First-principles data

Q: What does r²SCAN+D3(BJ) give for BiAsTe₂S (#10)?
A: The enthalpy of formation is -0.18 eV per atom.

Task: estimate the MACE-MPA-0 (machine-learned potential) result for zirconium titanium oxide (Zr₃TiO₈) (#215).
Answer: enthalpy of formation -3.41 eV per atom

Q: What does r²SCAN give for ZnAlAsS (#160)?
A: The enthalpy of formation is -0.81 eV per atom.

Task: estimate the SevenNet-l3i5 (machine-learned potential) result for NaMg₄SbBi₂ (#123).
Answer: enthalpy of formation -0.27 eV per atom